r²SCAN run on ordered Hf0.5Zr0.5O2 [Pc, No. 7], La–Y complex (La_Zr–Y_Hf), polar orthorhombic phase, Hf and Zr in alternate (001) planes, charge 0, atom: Zr with 8 O at 2.00 to 2.51 Å, 3.5 Å from the defect finished: Zr Bader charge q (ground state) = 2.65 e, Δq_Bader(Zr) relative to the pristine bulk = -0.02 e
HISS run on cubic Y2O3 [Ia-3], Co on Y's site, on the Y site with 6 O neighbours at a mean 2.28 Å, net spin 3 μB at charge +1 and 4 μB at charge 0, in a metastable form at charge +1 (remark: the same atoms are lower as another defect; such values missed their lab check) finished: vertical emission energy for radiative electron capture at charge state +1 = 4.28 eV